DFT results

We ran PBEsol ΔSCF on r2SCAN+rVV10 geometries on a Cl atom (bonded to Ta, and to Si of the surface) of intact adsorbed TaCl5 on bare NiSi(010), in the setting Pnma, whose b is the shortest axis (coverage 0.89 per nm²) (remark: not checked against measurements; the thin slab distorts; the surface is metastable, as it has a lower form; at best metastable, as a reacted form is lower) and found that its ΔEB(Cl 2p3/2) + Φ(adsorbate-free surface), relative to the average over 5 Cl bonded to Ta in gaseous TaCl5 is -1.81 eV. When a recoiling Te atom in Sb2Te3 (tetradymite structure, bonded to 6 Sb, 140-atom cell at 0 K, at r2SCAN+rVV10's lattice, kicked along [-0.35 1 -0.65 0.03], 36° from pointing at a bonded neighbour, on a line that passes 0.9 Å from the Te atom 4.2 Å ahead, one trajectory after a recoil of 10.9 eV) is calculated with r2SCAN molecular dynamics (remark: an atom ends near the limit at which its site counts as vacant), the number of Sb lattice sites left unoccupied is 1 and the number of Te lattice sites left unoccupied is 0.00. We ran DFT (r2SCAN) on the complex formed by Si replacing Hf and W replacing Hf in m-hafnium dioxide (charge 0, C1 symmetry, local vibrational mode: the 2nd highest of 2, mainly a stretch of O-Si) (remark: may lie within the host's longitudinal optical band) and found that its squared amplitude of the normalised mass-weighted eigenvector on one O atom at a distance of 1.66 Å from the defect Si is 0.59, its proportion of the vibrational mode's kinetic energy localised on the silicon of the defect is 0.24 and its squared amplitude of the normalised mass-weighted eigenvector on one O atom at a distance of 1.72 Å from the defect Si is 0.04. We ran PBEsol ΔSCF on r2SCAN+rVV10 geometries on a C atom (bonded to H, O and C, and to N of the surface) of intact adsorbed MeCHO on amorphous Si2N2O with surface densities of 1.7 NH2, 3.4 OH and 3.4 NH per nm² (θ = 0.85 nm⁻²) (remark: its lab check passed, but had no case like this; one small patch, and a learned potential made the glass; the surface is metastable, as it has a lower form; at best metastable, as a reacted form is lower) and found that its binding energy Eb of the carbon 1s level with respect to the vacuum level of the surface without adsorbates (calibrated to one measured line) is 292.63 eV. When the complex formed by Ca replacing Ga and In replacing Ga in GaN (gallium(III) nitride) (charge +1, spin 1, about Cs symmetry, nucleus: In with 4 N at 2.08 to 2.12 Å, part of the defect, 4.83 Å from the atom with the most spin) is calculated with PBEsol on HSE06 geometries, the ¹¹⁵In nuclear quadrupole coupling constant is -71.1 MHz and the net unpaired spin inside the atomic Voronoi polyhedron is 0.001 electrons. When an interstitial Ru atom in rutile magnesium difluoride is calculated with DD-RSH-CAM, the minimum Ru–F interatomic distance in charge state -2 is 2.28 Å. When the removal of one surface atom as SiI2(g) on initially bare Si(111), with adatoms and rest atoms (2×2), after adsorbing 3.9 I per nm² (1.53 nm² cell) is calculated with r2SCAN+rVV10 (remark: not checked against measurements; a rebuilt layer, which a real surface needn't reach; an upper bound), the removal energy at the easiest site found, with any ligands taken from the surface is 4.67 eV. When a single Mg adatom on bare NiAl(110) (unreacted with the surface) is calculated with RPBE (remark: the same calculation in r2SCAN+rVV10 missed its lab check), the atomic binding energy to the surface, referenced to the atom in vacuum (positive if bound) is 1.36 eV. We ran HISS on the O-site N dopant in amorphous InGaZnO (In/Ga/Zn = 5/1/6) (first shell of the O site before the defect is introduced: Ga at 1.82 Å, Zn at 1.85 Å, In at 2.06 Å) (remark: a learned potential made the glass; not checked against measurements, and a related check on crystals missed; one site in one model) and found that its E_CBM - E(−/+) is 1.01 eV. We ran DFT (r2SCAN) on grain-boundary diffusion of B along the (10-12)[1-210] symmetric tilt boundary of hcp Ru (remark: this method missed its lab check) and found that its relative stability of substitutional B (energy above the lowest-energy B state there) is 0.38 eV and its energy difference between interstitial B and the most stable state of B there is 0.00 eV. We ran ωB97M-V/SMD//B3LYP-D4 on the aqueous cleavage of the Sn-O bond of Sn(OH)3-OGa(OH)2(H2O) (a cluster model of an oxide of In, Ga, Zn or Sn, such as IGZO or ITO) by oxalic acid (3 extra explicit H2O, [etchant] = 1 M, incoming ligand coordinates to the metal first) (remark: this method missed its lab check; no saddle was found, so a constrained structure stands in for it; includes the metal's uptake of water; the metal may hold too few waters; forms with a further bridge, which can be much lower, were left out) and found that its ΔE(TS3, Sn–O cleavage) relative to isolated reactants is -171.4 kJ mol⁻¹. We ran r2SCAN+rVV10 on the reaction S-H* + WF6 → S-WF5* + HF (first ligand exchange) on Ge(100)-2×1 covered by SH and H (one each per dimer), same-side SH arrangement along the dimer row (slab model with a 1.28 nm² lateral cell) (remark: this method missed its lab check on barriers) and found that its energy barrier measured from the adsorbed state is 0.90 eV, its ΔE‡ measured from the infinitely separated reactants is 0.55 eV, its reverse activation barrier measured from the adsorbed final state is 0.49 eV and its energetic span of the reaction path, desorption included (largest rise from any state to a later one) is 0.90 eV.